## Sr2Cu2MgO2Se2 [#139]
HSE06 results
elastic constant C13: 41.37 GPa
elastic constant C33: 98.51 GPa
elastic constant C44: 42.78 GPa
Poisson's ratio (Hill average): 0.236
longitudinal speed of sound in a polycrystal: 4.985 km/s
transverse speed of sound in a polycrystal: 2.931 km/s